At the HSE06 level, a Si dangling bond (backed by two C and one O) near the interface of SiO2 on 3C-SiC(001) (0.7 Å into the 3C-SiC from interface 1, Fermi level at the VBM of 3C-SiC, against H2 molecules) (remark: one site in one model; not checked against measurements) shows an E_f from the H-passivated site, q = +1 of 0.06 eV, an E_f from the H-passivated site, q = 0 of 1.51 eV and an E_f from the H-passivated site, q = -1 of 4.40 eV.
According to r²SCAN, trivalent Ge center back-bonded to two Ge atoms and one O atom near the Ge(001)/SiO2 interface (interface 1, 0.6 Å on the Ge side, Fermi level at the Ge valence-band top, referenced to H2 molecules) (remark: one site in one model; not checked against measurements) has an E_f from the H-passivated site, q = +1 of 0.97 eV, an E_f from the H-passivated site, q = 0 of 0.83 eV and an E_f from the H-passivated site, q = -1 of 0.64 eV.